HSE06 on r²SCAN+rVV10 geometries predicts that a free-standing (101) film of 8 cation layers cut from polar orthorhombic (Pca21) Hf0.5Zr0.5O2 (polar axis c, Hf and Zr in alternate planes, with 1 × (F⁻ added on the positive face and O replaced by F on the negative face) per 37 Å² cell) (remark: not checked against measurements; the k-mesh can miss a band edge) has an ionisation energy of the positively polarised face of 7.63 eV, an ionization energy of the negative polar surface of 8.11 eV, a χ (P⁺ surface) of 2.44 eV, an electron affinity E$_{vac}$ − E$_C$ on the side with negative bound polarization charge of 2.92 eV and a calculated bandgap energy (counting any surface states) of 5.19 eV.
r²SCAN+rVV10 gives a free-standing (001) film of 5 cation layers cut from monoclinic (P21/c) HfO2 (bare) (remark: not checked against measurements; the k-mesh can miss a band edge) an ionisation energy (mean of both faces) of 7.39 eV, a mean electron affinity of the two faces of 3.21 eV and a calculated bandgap energy (counting any surface states) of 4.18 eV.
r²SCAN+rVV10 predicts that a freestanding ZrO$_2$ membrane with (111) faces and 5 cation layers, derived from the polar oIII polymorph (Pca2_1) (polar direction c, 46 Å² surface cell with 2 H⁺ attached to the negative face and 2 OH⁻ to the positive face) (remark: not checked against measurements; sensitive to the arrangement of H; the k-mesh can miss a band edge) has an ionisation energy of the positively polarised face of 5.80 eV, an ionization energy of the negative polar surface of 5.78 eV, a χ (P⁺ surface) of 1.56 eV, an electron affinity E$_{vac}$ − E$_C$ on the side with negative bound polarization charge of 1.55 eV and a calculated bandgap energy (counting any surface states) of 4.23 eV.